compound; space group; functional; remark; result
CsNa2RhCl6; R-3; r²SCAN; -; static dielectric constant ε0 4.8
tetragonal MnFeIr2; I-4m2; HSE06; without LO-TO splitting; highest-frequency Γ mode without LO–TO splitting 280 cm⁻¹